Q: What does r2SCAN on HSE06 geometries give for an O_i-Ta_Zr pair in baddeleyite (zirconium oxide) (charge 0, spin 1/2, about C1 symmetry, nucleus: Zr with 7 O at 2.06 to 2.30 Å, 3.12 Å from the atom with the most spin) (remark: this charge is never the stable one; the isotropic part is numerically unsure by about 3 MHz; the isotropic part lacks core polarization; in a test radical the isotropic part was over 25% off the all-electron value)?
A: The isotropic ⁹¹Zr HFCC is 5.96 MHz.

Task: estimate the r2SCAN on HSE06 geometries result for N on O's site next to N on O's site in HfZrO4 (Pc) (polar orthorhombic phase, Hf and Zr in alternate (001) planes, charge +3, spin 1/2, on the O site with 2 Hf and 1 Zr at a mean 2.11 Å and the O site with 2 Hf and 2 Zr at a mean 2.19 Å, about C1 symmetry, nucleus: Zr with 5 O at 1.97 to 2.20 Å and 2 N at 2.26 to 2.42 Å, 2.42 Å from the atom with the most spin) (remark: the isotropic part is numerically unsure by about 3 MHz; the isotropic part lacks core polarization; in a test radical the isotropic part was over 25% off the all-electron value).
Answer: isotropic ⁹¹Zr HFCC 15.8 MHz